First-principles data

When HfSi5C6 (P3m1) is calculated with DFT-PBEsol, the direction-averaged hole mass m_h (harmonic mean) is 0.799 m_0. We ran DFT-r2SCAN on Ir2Pt2GeSi3 (Pm) (uniaxial strain ε = +1% along [100]) and found that its V/N is 15.1 Å³ per atom. When MoSeTe (P-6m2) is calculated with MS2 (remark: doubtful: it includes the strain energy of another functional's geometry), the enthalpy of formation is -0.48 eV/atom. When Pd5IrGeSi2 (Amm2) (-3% biaxial strain in the (010) plane) is calculated with DFT-r2SCAN, the maximum distance from Si to its first-shell neighbors is 2.714 Å and the strain along the (010) plane normal is 4.473 %.